Calculated properties

We ran DFT (LDA) on CsI2 (C2/m) (biaxially strained by +2% in the (100) plane) and found that its average volume per atom is 48.9 Å³ per atom.
We ran DFT (PBEsol) on GaBP2 (P-4m2) (uniaxially strained by -0.8% along [100]) and found that its average volume per atom is 15.4 Å³ per atom.
We ran rev-vdW-DF2 on ZnAs2Te (R3m) and found that its average volume per atom is 25.5 Å³ per atom.
We ran DFT (PBEsol) on Cd2HgZnS4 (P3m1) and found that its average volume per atom is 23.4 Å³ per atom.
We ran MACE-MPA-0 (machine-learned potential) on V3Hf3C5N (P4/mmm) and found that its average volume per atom is 10.9 Å³ per atom.
We ran hybrid DFT (HSE06) on In7P2As2Sb3 (R3m) (uniaxially strained by +2.4% along [0001]) and found that its average volume per atom is 30.8 Å³ per atom.
When Ga6CuZn2Ti3 (C2/m) is calculated with r2SCAN+D3(BJ)-ATM, the average volume per atom is 14.5 Å³ per atom.
When AgAuTi4 (P4/mmm) is calculated with DFT (PBEsol), the average volume per atom is 16.6 Å³ per atom.
We ran DFT (PBEsol) on Hf2ZrGeO8 (C222) and found that its average volume per atom is 13.1 Å³ per atom.
When NaAuSnSe2 (P2/c) is calculated with MACE-MPA-0 (machine-learned potential), the average volume per atom is 28.3 Å³ per atom.
When In2Ba (Imma) (biaxially strained by -0.75% in the (001) plane) is calculated with hybrid DFT (HSE06), the average volume per atom is 32.3 Å³ per atom.
We ran r2SCAN+rVV10 on TiHf2S4Se2 (Cm) and found that its average volume per atom is 22.4 Å³ per atom.